First-principles data

## monoclinic SbPTeSe2 [Cm], same cell size and shape as SbAsTeSe2
rVV10 results
min. optical phonon freq. at Γ (imag. as negative): -114.8 cm-1

## Hf2Ti2O [P4/mmm], -1% uniaxial strain along [110]
DFT-PBEsol results
min. optical phonon freq. at Γ (imag. as negative): 125.0 cm-1

## orthorhombic GeGa2O4 [Ama2]
MACE-MPA-0 (machine-learned potential) results
min. optical phonon freq. at Γ (imag. as negative): 32.73 cm-1

## In4Au4BiSb3 [P-43m]
hybrid DFT (HSE06) results
min. optical phonon freq. at Γ (imag. as negative): 34.26 cm-1

## triclinic ordered TcAs1.5P2.5 [P1]
DFT (r2SCAN) results
min. optical phonon freq. at Γ (imag. as negative): 125.3 cm-1

## La2Fe2Al2C [C2/m], +0.8% biaxial strain in the (001) plane
DFT-PBEsol results
min. optical phonon freq. at Γ (imag. as negative): 101.3 cm-1

## orthorhombic intermetallic Nb11Ru [Immm]
SevenNet-0 (machine-learned potential) results
min. optical phonon freq. at Γ (imag. as negative): 65.50 cm-1

## tetragonal intermetallic Cr2Zn [I4/mmm], same cell size and shape as Cr2Al
DFT (LDA) results
min. optical phonon freq. at Γ (imag. as negative): -43.48 cm-1